| Crystal | Case | Theory | Remark | Transition-state level on the energy profile, with the gas-phase reactant as zero [eV] |
|---|---|---|---|---|
| CH3CH2I* dissociation into CH3CHI* + H* on the Rh(111) surface at an acac coverage of 1.9 nm⁻² | 1.57 nm² cell, acac: acetylacetonate | optB88-vdW//rev-vdW-DF2 | the same calculation in rev-vdW-DF2 missed its lab check on clean surfaces' barriers; any barrier to entering the layer is left out | -0.28 |
| splitting of surface-bound BH3 into surface-bound BH2 and H on the molybdenum (110) surface already carrying 2.3 cyclopentadienyl ligands per square nanometer | supercell area of 1.75 nm² | RPBE//rev-vdW-DF2 | the barrier may be too high, as the path starts above the reactants' lowest state; any barrier to entering the layer is left out | -1.87 |